Formula	Space group	System	Functional	Result
Ba2InTaS6	P21/c	-	r²SCAN, of the electrons alone, at long wavelengths	birefringence 0.046; refractive index 2.976
indium antimonide	-	(100) slab	r²SCAN+rVV10	surface energy 0.67 J/m2